Computed values

1. γ''-iron mononitride, (110)-oriented surface, 10.3 Å film: DFT-LDA (remark: doubtful) density of states N(E) averaged over approximately EF ± 0.2 eV 0.714 states/eV per atom